## hexagonal Cu5 Ta1 [P-62m]
MACE-MPA-0 (machine-learned potential) results
modulus of rigidity (Hill average): 56.00 GPa
Hill Young's modulus E_H: 150.5 GPa
energy per atom referenced to the P4/mmm structure: 32.08 meV/atom
ν_H: 0.344
polycrystalline P-wave velocity: 4.699 km s⁻¹
polycrystalline transverse sound velocity: 2.294 km s⁻¹

## In4TeS3 [C2/m], Cm order with 50% unlike pairs
PET-MAD-S 1.6 (machine-learned potential) results
modulus of rigidity (Hill average): 16.50 GPa
Hill Young's modulus E_H: 41.20 GPa
highest Gamma-point phonon wavenumber of the calculated cell: 318.2 cm-1
relative energy vs. Pm ordering: -3.726 meV/atom
ν_H: 0.248
polycrystalline P-wave velocity: 3.063 km s⁻¹

## orthorhombic Al4 As6 B3 P1 [Imm2]
PET-OMAD-S (machine-learned potential) results
modulus of rigidity (Hill average): 50.50 GPa
Hill Young's modulus E_H: 127.8 GPa
ν_H: 0.266
estimated Vickers hardness (empirical correlation): 7.625 GPa
polycrystalline P-wave velocity: 6.269 km s⁻¹
polycrystalline transverse sound velocity: 3.540 km s⁻¹

## rhombohedral Ca1 Cl6 Ge1 In2 [R3]
PET-OMAD-S (machine-learned potential) results
modulus of rigidity (Hill average): 8.42 GPa
Hill Young's modulus E_H: 22.55 GPa
C11: 41.52 GPa
C12: 25.84 GPa
C13: 18.28 GPa
C33: 22.07 GPa